DFT results

Q: What does PET-OMat-S (machine-learned potential) give for PdRb2H2 (space group I4/mmm)?
A: The formation energy is -0.2 eV per atom.

Q: What does HSE give for Al3Ga3N5Sb (space group P3m1) (remark: doubtful: it includes the strain energy of another functional's geometry)?
A: The formation energy is -0.9 eV per atom.

Q: What does r²SCAN give for GaInTeS (space group Ima2)?
A: The formation energy is -0.5 eV per atom.

Task: estimate the r²SCAN result for GaTi6N (space group R-3).
Answer: formation energy -0.7 eV per atom

Q: What does r²SCAN give for Cr2Ti2C3 (space group C2/m)?
A: The formation energy is -0.6 eV per atom.

Q: What does r²SCAN give for AgMgBa (space group I4/mmm)?
A: The formation energy is -0.2 eV per atom.

Task: estimate the optB88-vdW result for Mn4YSi2 (space group Cmmm) (remark: doubtful: it includes the strain energy of another functional's geometry).
Answer: formation energy -0.5 eV per atom

Task: estimate the HSE result for AlFeMgO4 (space group Imma) (remark: not the ground state).
Answer: formation energy -2.6 eV per atom

Task: estimate the SevenNet-l3i5 (machine-learned potential) result for Zn3Ni2Ba (space group Cmcm).
Answer: formation energy -0.3 eV per atom

Q: What does LDA give for AlPtNi (space group Pnma)?
A: The formation energy is -0.7 eV per atom.

Q: What does PET-MAD-S 1.6 (machine-learned potential) give for Nb4TeSe3S4 (space group Pm) (remark: doubtful: it includes the strain energy of another functional's geometry)?
A: The formation energy is -1.0 eV per atom.

Task: estimate the LAK result for PtPdSi4 (space group Fdd2) (remark: doubtful: it includes the strain energy of another functional's geometry).
Answer: formation energy -0.1 eV per atom

Task: estimate the r²SCAN+SOC result for TlCdInBr6 (space group P312) (remark: doubtful: it includes the strain energy of another functional's geometry).
Answer: formation energy -1.1 eV per atom

Q: What does MACE-MPA-0 (machine-learned potential) give for Ga3AlO4 (space group C2)?
A: The formation energy is -1.9 eV per atom.

Q: What does GGA-PBEsol give for ZnCu2O3 (space group Pmmn)?
A: The formation energy is -0.8 eV per atom.

Task: estimate the GGA-PBEsol result for Zn4Pd5Zr (space group P4/mmm).
Answer: formation energy -0.6 eV per atom

Task: estimate the HSE result for Zr5Te4 (space group I4/m) (remark: doubtful: it includes the strain energy of another functional's geometry).
Answer: formation energy -1.0 eV per atom

Q: What does LDA give for Ti8Si2CN3 (space group Cm)?
A: The formation energy is -1.4 eV per atom.

Q: What does r²SCAN+SOC give for Ga2ZnPt2 (space group P4/mbm) (remark: doubtful: it includes the strain energy of another functional's geometry)?
A: The formation energy is -0.5 eV per atom.

Task: estimate the r²SCAN result for Pd3NiPtZr (space group R3m).
Answer: formation energy -0.5 eV per atom

Task: estimate the optB88-vdW result for InAlMg6Sr (space group P4mm).
Answer: formation energy -0.2 eV per atom

Q: What does r²SCAN give for Fe2NiGa (space group F-43m)?
A: The formation energy is -0.2 eV per atom.

Q: What does HSE give for GaZnIr2 (space group P4/mmm) (remark: doubtful: it includes the strain energy of another functional's geometry)?
A: The formation energy is -0.5 eV per atom.

Task: estimate the GGA-PBEsol result for ZnCa4O5 (space group I4).
Answer: formation energy -2.7 eV per atom